Calculated properties

rigid-ion Morse (force field) gives rutile germanium dioxide in #136 a total energy with respect to the Pa-3 structure of -334.8 meV per atom.